Calculated properties

Crystal, Space group, Functional, Remark, Energy of formation [eV per atom]
Hg3 S2 Te1, P3m1, DFT (PBEsol), -, -0.1
Au3 Mg1 Mn2, P4/mmm, DFT (PBEsol), not the ground state, -0.1
Ba2CaPb3S6, C2/m, DFT (LDA), doubtful: it includes the strain energy of another functional's geometry, -1.4
SrSnC, P4/nmm, hybrid DFT (HSE06), -, 0.4
Pb2 S1 Se2 Sn1, Imm2, DFT (r2SCAN), -, -0.6
Pt3Au6Zn2Hg, Cmm2, r2SCAN+D3(BJ), -, -0.1
SrCaAg4S4, C2/m, MS-B86bl, -, -0.8
Mg2SnGeSe6, R3, SevenNet-l3i5 (machine-learned potential), -, -0.5